Calculated properties

With PBEsol, we obtain for a neutral Cd vacancy (site 2 of 6) in Cd2SSe (P3m1) (36-atom cell) (remark: doubtful) a M_tot per cell of 0.389 μB and a largest single-site spin moment (m_max) of 0.051 μB.
With PBE0, we obtain for a Bi_Mg center in ordered Mg2Si0.5Ge0.5 (P4/mmm) (1-in-16 replacement) (remark: doubtful) a M_tot per cell of 0.496 μB and a largest single-site spin moment (m_max) of 0.134 μB.
With rev-vdW-DF2, we obtain for a Cl_Te center (site 1 of 2) in ordered WS0.75Se0.75Te0.5 (P3m1) (1-in-6 replacement) (remark: doubtful) a M_tot per cell of 0.182 μB and a largest single-site spin moment (m_max) of 0.030 μB.
Calculations on a Hf_Mg (q = 0) center (site 1 of 2) in Mg4HfN4 (P-43m) (calculated in a cell of 36 atoms) with PBEsol (remark: doubtful: the moment doesn't fit the electron count, so bands are partly filled on this k-mesh) yield a M_tot per cell of 0.741 μB and a largest single-site spin moment (m_max) of 0.089 μB.
Calculations on a V_Mg (q = 0) center in MgCdZnO3 (P-3m1) (calculated in a cell of 48 atoms) with PBE (remark: doubtful) yield a M_tot per cell of 0.448 μB and a largest single-site spin moment (m_max) of 0.102 μB.
Calculations on a Sn_As center (site 2 of 5) in Al6As5Sb (P3m1) (1-in-20 replacement) with PBE+D3(BJ) (remark: doubtful: the moment doesn't fit the electron count, so bands are partly filled on this k-mesh) yield a M_tot per cell of 0.537 μB and a largest single-site spin moment (m_max) of 0.137 μB.
With WC, we obtain for a V_Hg (q = 0) center in CdHgAsI (R3m) (calculated in a cell of 28 atoms) (remark: doubtful: the moment doesn't fit the electron count, so bands are partly filled on this k-mesh) a M_tot per cell of 1 μB and a largest single-site spin moment (m_max) of 0.316 μB.
With HSE06, we obtain for an Al_i (q = 0) center in Al2NP (P3m1) (calculated in a cell of 36 atoms) (remark: doubtful) a M_tot per cell of 0.250 μB and a largest single-site spin moment (m_max) of 0.010 μB.
With PBE+D3(BJ), we obtain for a Cl_S center (site 1 of 3) in ordered W0.5Mo0.5S1.5Te0.5 (P3m1) (16.7% Cl substitution) (remark: doubtful) a M_tot per cell of 0.114 μB and a largest single-site spin moment (m_max) of 0.077 μB.
Calculations on a neutral Be vacancy in alpha-quartz BeF2 (P3121) (27-atom cell) with r2SCAN+rVV10 yield a M_tot per cell of 2 μB and a largest single-site spin moment (m_max) of 0.440 μB.
Calculations on a Cu_Zn center (site 2 of 2) in ordered Mg0.4Zn0.6O (R-3m) (1-in-12 replacement) with PBEsol+U yield a M_tot per cell of 1 μB and a largest single-site spin moment (m_max) of 0.666 μB.
With HSE06, we obtain for a Ge_Ga center (next to 1 Ga and 3 S) in ordered Ga0.5Al0.5Se0.5S0.5 (P3m1) (1-in-8 replacement) (remark: doubtful) a M_tot per cell of 0.500 μB and a largest single-site spin moment (m_max) of 0.099 μB.
With PBE, we obtain for a V_Al (q = 0) center in wurtzite aluminum arsenide (P63mc) (calculated in a cell of 36 atoms) (remark: doubtful) a M_tot per cell of 0.002 μB and a largest single-site spin moment (m_max) of 0.000 μB.
Calculations on a Br_Se center in gray selenium (Se) (1-in-27 replacement) with r2SCAN+rVV10 (remark: doubtful) yield a M_tot per cell of 0.250 μB and a largest single-site spin moment (m_max) of 0.032 μB.
With PBEsol, we obtain for a neutral W vacancy in WO3 (Pm-3m) (32-atom cell) a M_tot per cell of 6 μB.
Calculations on a C_N center in γ-germanium nitride (6.25% C substitution) with r2SCAN yield a M_tot per cell of 0.946 μB and a largest single-site spin moment (m_max) of 0.260 μB.
Calculations on a neutral N vacancy (site 8 of 8) in GeSi5N8 (Pm) (28-atom cell) with PBEsol (remark: doubtful: the k-mesh, or the interpolation on it, may be too coarse) yield a M_tot per cell of 0.458 μB.
Calculations on a V_Sb (q = 0) center (site 3 of 3) in ordered AlAs0.5Sb0.5 (P1) (calculated in a cell of 24 atoms) with PBE (remark: doubtful) yield a M_tot per cell of 0.394 μB and a largest single-site spin moment (m_max) of 0.059 μB.
Calculations on a substitutional vanadium impurity at the W site in ordered W0.5Mo0.5O3 (P4cc) (1-in-4 replacement) with PBE+U (remark: doubtful: the moment doesn't fit the electron count, so bands are partly filled on this k-mesh) yield a M_tot per cell of 0.643 μB and a largest single-site spin moment (m_max) of 0.105 μB.
With LDA, we obtain for an I_Te center (site 3 of 4) in ordered MoS0.25Se0.75Te (P3m1) (1-in-12 replacement) (remark: doubtful) a M_tot per cell of 0.000 μB and a largest single-site spin moment (m_max) of 0.000 μB.
Calculations on an As_Ga (q = 0) center in gallium arsenide (calculated in a cell of 54 atoms) with PBE0 yield a M_tot per cell of 0.000 μB and a largest single-site spin moment (m_max) of 0.000 μB.
With PBEsol, we obtain for a V_Ge (q = 0) center (site 1 of 3) in ordered Ge1.5Si1.5N4 (Pm) (calculated in a cell of 28 atoms) a M_tot per cell of 3.988 μB and a largest single-site spin moment (m_max) of 0.648 μB.
Calculations on a V_N (q = 0) center (next to 2 Ge and 1 Si) in ordered Ge2.5Si0.5N4 (I-4) (calculated in a cell of 28 atoms) with PBEsol (remark: doubtful: the moment doesn't fit the electron count, so bands are partly filled on this k-mesh) yield a M_tot per cell of 0.567 μB and a largest single-site spin moment (m_max) of 0.079 μB.
With HSE06, we obtain for a Mn_Mo center in ordered W0.5Mo0.5N (P3m1) (11.1% Mn substitution) a M_tot per cell of 2.059 μB and a largest single-site spin moment (m_max) of 2.936 μB.